Q: What does DFT-r2SCAN give for V4AgS8(001) surface (I-4m2) (9.6 Å film)?
A: The average nearest-neighbor distance is 2.295 Å, the vertical distance between the film's topmost and bottommost nuclei is 8.384 Å and the shortest nearest-neighbor distance is 2.179 Å.

Q: What does rVV10 give for Bi substituting for W (next to 6 Se) in TaWSSe3 (P3m1) (1 in 6)?
A: The DOS near EF (about ±0.4 eV) is 0.467 states/eV per atom.

Task: estimate the DFT-PBEsol result for Y6FeSn2(10-10) surface (P-62m) (7.0 Å film).
Answer: surface formation energy 1.18 J/m²

Q: What does DFT (LDA) give for Ru on the Rh site (RuRh) in CrRh2Sn (P4/mmm) (1 in 16)?
A: The DOS near EF (about ±0.4 eV) is 0.846 states/eV per atom, the electron spin polarization in an energy window around EF is 55.92 %, the total magnetic moment per cell is 27.02 μ_B and the largest atomic spin magnetic moment is 3.013 μ_B.

Task: estimate the HSE06+D3(BJ) result for neutral antisite Ge on the Se sublattice (GeSe) (site 1 of 7) in Sn2Ge2SSe7 (P3m1) (36-atom cell, from the pure elements) (remark: doubtful: it includes the strain energy of another functional's geometry).
Answer: formation energy 0.75 eV

Task: estimate the DFT-PBEsol result for Sr3MgIn2(110) surface (P4/mmm) (11.5 Å film).
Answer: workfunction 2.85 eV

Task: estimate the DFT-r2SCAN result for the (110) surface of Y4ScAg5 (P4/mmm) (9.9 Å film).
Answer: surface formation energy 1.10 J/m²

Q: What does r²SCAN+rVV10 give for Sc4AgZn(110) surface (P4/mmm) (9.2 Å film)?
A: The workfunction is 3.31 eV.

Task: estimate the DFT-HSE06 result for TiFe2Al5(100) surface (I4/mmm) (5.9 Å film).
Answer: calculated band gap 0.00 eV

Task: estimate the DD-r²SCANH result for Sb substituting for Se (next to 3 Cd and 1 Mg) in MgCd6ZnSe8 (P-42m) (1 in 16).
Answer: calculated HOMO-LUMO energy gap ΔEHL 0.000 eV

Task: estimate the DFT-PBEsol result for Co4Zn (I4/m).
Answer: cell volume per atom 10.8 Å^3/atom

Task: estimate the HSE03 result for Ra2SrPtO6(110) surface (Fm-3m) (6.1 Å film) (remark: doubtful).
Answer: calculated band gap 0.34 eV

Q: What does rVV10 give for Ta2PdS6 (C2/m)?
A: The DOS near EF (about ±0.4 eV) is 0.139 states/eV per atom, the Voigt–Reuss–Hill shear modulus is 24.26 GPa, the Hill-averaged Young's modulus is 62.22 GPa and the νH is 0.282.

Task: estimate the Stillinger-Weber (force field) result for HgZn4SeTe4 (R3m).
Answer: elastic tensor component C44 20.19 GPa, νH 0.333, longitudinal sound velocity vl (polycrystalline) 3.598 km/s, aggregate shear-wave velocity VS 1.801 km/s and Debye temperature from elastic constants 197.8 K

Task: estimate the HISS result for Sc2ZrPd(110) surface (P4/mmm) (9.3 Å film).
Answer: workfunction 3.43 eV

Q: What does vdW-DF give for a neutral Ru-on-Ta antisite in TaRuP (Pnma) (24-atom cell, from the pure elements) (remark: doubtful: it includes the strain energy of another functional's geometry)?
A: The formation energy is 0.91 eV.

Task: estimate the DFT-PBEsol result for the (010) surface of Ti2Nb3N5 (C2/m) (8.6 Å film).
Answer: workfunction 2.97 eV

Measurements on SrMoO4 (I41/a) find a C44 of 34.99 GPa (single crystal), a Poisson's ratio of 0.301 (Hill average from single-crystal elastic constants, ultrasonic pulse), a longitudinal speed of sound of 5.079 km/s (Hill average from single-crystal elastic constants, ultrasonic pulse), a transverse speed of sound of 2.83 km/s (298 K, Hill average from single-crystal elastic constants, ultrasonic pulse) and a Debye temperature of 252 K (scheelite, from elastic constants).
Q: What does PET-OMat-S (machine-learned potential) give for scheelite-type strontium molybdate?
A: The elastic tensor component C44 is 30.04 GPa, the νH is 0.294, the longitudinal sound velocity vl (polycrystalline) is 4.770 km/s, the aggregate shear-wave velocity VS is 2.575 km/s and the Debye temperature from elastic constants is 345.8 K.

Q: What does DFT-PBEsol give for Si on the As site (SiAs) in SrZrAs2O8 (C2/m) (1 in 6)?
A: The total magnetic moment per cell is 1 μ_B and the largest atomic spin magnetic moment is 0.385 μ_B.

Task: estimate the PET-OMat-S (machine-learned potential) result for CsRbPtBi2 (Cmcm).
Answer: Voigt–Reuss–Hill shear modulus 5.99 GPa, Hill-averaged Young's modulus 15.70 GPa, maximum zone-centre phonon frequency ω_max of the modelled cell 171.2 cm-1, νH 0.311, longitudinal sound velocity vl (polycrystalline) 1.808 km/s and aggregate shear-wave velocity VS 0.947 km/s

Task: estimate the DFT-HSE06 result for MgSn2As2(11-20) surface (R-3m) (4.0 Å film) (remark: doubtful: this k-mesh is coarse for a metal).
Answer: electron affinity (EA) 4.34 eV

Q: What does DFT-r2SCAN give for Zn on the Si site (ZnSi) in Y2Pd5Si2 (P4/mmm) (1 in 8)?
A: The lattice parameter along the a axis is 4.135 Å, the cell parameter along the c axis is 9.013 Å, the average distance from the dopant site to its 5 nearest neighbors is 2.471 Å and the relative change in volume per atom is 0.422 %.

Q: What does LC-ωPBE+SOC give for Na substituting for Rb in RbAuC2 (P4/mmm) (1 in 8)?
A: The calculated largest energy gap near the Fermi level is 7.307 eV and the calculated HOMO-LUMO energy gap ΔEHL is 7.307 eV.

Q: What does DFT-r2SCAN give for Ti5O2(001) surface (C2/c) (13.4 Å film)?
A: The DOS near EF (about ±0.2 eV) is 0.676 states/eV per atom.

Q: What does DFT-PBEsol give for a neutral missing Mo atom (VMo) in WMoCrC3 (P3m1) (24-atom cell, from the pure elements)?
A: The formation energy is 6.07 eV.

Q: What does DFT-HSE06 give for LaGa2Ge2 (P-3m1)?
A: The calculated band gap is 0.00 eV.

Task: estimate the DFT-r2SCAN result for neutral interstitial B (B(i)) in Ga2Al2BAs5 (Cm) (30-atom cell).
Answer: calculated largest energy gap near the Fermi level 0.906 eV and calculated HOMO-LUMO energy gap ΔEHL 0.000 eV

Task: estimate the DFT-r2SCAN result for neutral antisite Cd on the Pb sublattice (CdPb) (site 3 of 4) in Pb4Cd3S7 (Cm) (42-atom cell, from the pure elements).
Answer: formation energy -0.05 eV

Q: What does DFT-r2SCAN give for As on the Ge site (AsGe) (9-fold site) in NiCo2Ge2 (Pmma) (1 in 12)?
A: The DOS near EF (about ±0.4 eV) is 0.646 states/eV per atom.

Q: What does DD-RSH-CAM give for Ge on the Sb site (GeSb) in K3Ag3Sb2 (R-3m) (1 in 8)?
A: The calculated largest energy gap near the Fermi level is 1.034 eV, the calculated HOMO-LUMO energy gap ΔEHL is 0.000 eV, the total magnetic moment per cell is 1 μ_B and the largest atomic spin magnetic moment is 0.274 μ_B.

Q: What does DFT-r2SCAN give for the (100) surface of BaIrNiAs2 (I-4m2) (10.0 Å film)?
A: The average nearest-neighbor distance is 2.536 Å, the vertical distance between the film's topmost and bottommost nuclei is 8.838 Å and the shortest nearest-neighbor distance is 2.279 Å.

Task: estimate the DFT-PBEsol result for BaRuO4F (C2/m).
Answer: largest atomic spin magnetic moment 0.404 μ_B